Computed values

formula  symmetry  system  functional  remark  mean outward shift of the defect site's first shell of neighbours [Å]  largest shift of a host atom [Å]
rhombohedral Al₂NP  R3̄m  neutral Al-on-P antisite, 28-atom supercell  DFT (r2SCAN)  -  0.103  0.274
monoclinic Cd₄ZnS₂Te₃  Cm  neutral S-on-Te antisite (next to 3 Cd and 1 Zn), 30-atom supercell  DFT-PBE  -  -0.227  0.277
galena (PbS)  Fm3̄m  neutral Pb-on-S antisite, 32-atom supercell  DFT-PBE  -  0.127  0.127
monoclinic Ge₉Si  Cm  neutral missing Ge atom (site 5 of 9), 30-atom supercell  DFT (r2SCAN)  -  -0.311  0.424
SiO2  I4/mcm  neutral O vacancy, 24-atom cell  rev-vdW-DF2  -  -0.049  0.085
alpha-ZrSi  Pnma  neutral Si vacancy, 32-atom cell  DFT-PBEsol  -  -0.015  0.082
tetragonal Ga₂AlN₃  I4̄m2  neutral missing Ga atom, 30-atom supercell  DFT-PBEsol  -  0.177  0.183
orthorhombic Al₂InN₃  Cmc2₁  neutral missing In atom, 48-atom supercell  DFT-PBE  -  0.191  0.214
hexagonal InMnO₃  P6₃/mmc  neutral In-on-Mn antisite, 30-atom supercell  DFT-PBEsol  not the ground state  0.135  0.169
triclinic In₂Ga₃AlAs₆  P1  neutral Al-on-As antisite (site 6 of 6), 24-atom supercell  DFT (r2SCAN)  -  0.051  0.111
SiGe  P3m1  neutral Si-on-Ge antisite (next to 3 Ge and 1 Si), 32-atom cell  DFT-PBEsol  -  -0.034  0.042
rhombohedral ScAlN₂  R3̄m  neutral missing Sc atom, 28-atom supercell  DFT-PBE  -  0.088  0.093
trigonal WMoSTe₃  P3m1  neutral missing Te atom (site 1 of 3), 24-atom supercell  rev-vdW-DF2  -  -0.103  0.133
MgGa2GeN4  Pmm2  neutral Ge-on-Ga antisite, 32-atom cell  DFT-PBEsol  -  -0.060  0.069
CdGa4As4Se  Cm  neutral Ga-on-As antisite (site 3 of 4), 30-atom cell  DFT-PBE  -  -0.018  0.062
triclinic In₂Ga₂Se₃Te  P1  neutral Se-on-Te antisite, biaxially strained by +1% in the (100) plane (ordered-cell indices), supercell of 32 atoms  PBE+D3(BJ)  -  -0.071  0.087
trigonal MoSeTe  P3̄m1  neutral Te-on-Se antisite, biaxially strained by +1.2% in the (0001) plane (ordered-cell indices), supercell of 24 atoms  rev-vdW-DF2  -  0.051  0.051
trigonal In₄PAs₂Sb  P3m1  neutral As-on-Sb antisite, 32-atom supercell  DFT (r2SCAN)  -  -0.120  0.163
monoclinic Ta₃NbO₁₀  Pm  neutral missing O atom (site 2 of 10), 28-atom supercell  DFT-PBE  -  0.072  0.287
trigonal Mo₃ReS₇Te  P3m1  neutral missing S atom (site 6 of 7), 36-atom supercell  r2SCAN+rVV10  -  0.015  0.080
monoclinic TaWMo₂N₄  P2/m  neutral missing Mo atom (site 1 of 2), 32-atom supercell  DFT (r2SCAN)  -  -0.004  0.108
hexagonal Ge₃Si₃N₈  P6̄  neutral missing Si atom, 28-atom supercell  DFT-PBE  -  0.126  0.252
hexagonal Ti₆GaPb  P6̄m2  neutral Ga-on-Ti antisite (site 1 of 2), 24-atom supercell  DFT-PBE  -  -0.013  0.141
tetragonal ScTaGe₂Te₂  P4mm  neutral missing Te atom (5-fold site), 24-atom supercell  DFT-PBEsol  -  0.012  0.095
Al4P3As  R3m  neutral P vacancy (site 2 of 6), 48-atom cell  DFT-PBEsol  -  -0.230  0.410
InGaAl2O6  Cm  neutral O vacancy (next to 2 Al, 1 Ga and 1 In), 30-atom cell  DFT-PBE  -  -0.027  0.309
orthorhombic SnSi₃O₈  Cmmm  neutral missing O atom (next to 3 Si), 24-atom supercell  DFT-PBEsol  -  -0.005  0.124
trigonal TiNb₂MoN₄  P3̄m1  neutral Nb-on-Mo antisite, 32-atom supercell  DFT-PBEsol  -  0.014  0.015
rhombohedral InGaAl₂Se₆  R3  neutral missing Se atom (site 1 of 2), 30-atom supercell  DFT-PBEsol  -  -0.060  1.148
hexagonal Pt₂Si₃  P6₃/mmc  neutral missing Si atom (4-fold site), 30-atom supercell  DFT-PBE  -  0.055  0.124
tetragonal LiAlNi₄Se₈  I4̄m2  neutral Se-on-Ni antisite, 28-atom supercell  DFT-PBEsol  -  0.211  0.236
Cd2HfZrO6  R3  neutral O vacancy (4-fold site), 30-atom cell  DFT-PBE  -  -0.199  0.684